Computed values

## Bi on Pd's site in amorphous Pd80Si20, mean over sites
DFT (r2SCAN) results
remark: this method missed its lab check; a learned potential made the glass; some hops differ from the host atom's; sites were chosen for an easy hop of the host's atom
vacancy-mechanism activation energy referenced to Pd self-diffusion, ΔEm − Eb with Eb positive for attraction: -0.56 eV